Calculated properties

bare Cu2O(111), ordered monolayer of the sulfonic acid C10H5F17O3S (R-SO3H → RSO3* + H*, R = 1H,1H,2H,2H-perfluorodecyl, H* on a surface anion), 3.23 molecules per nm², 1 per cell
functional: r2SCAN+rVV10 on rev-vdW-DF2 geometries
remark: this kind of calculation missed its lab check; such changes were mostly too negative; a non-stoichiometric surface may be more stable; includes a rearrangement of the surface
change in work function after coating, taken as the vacuum-level step with band bending neglected: 0.42 eV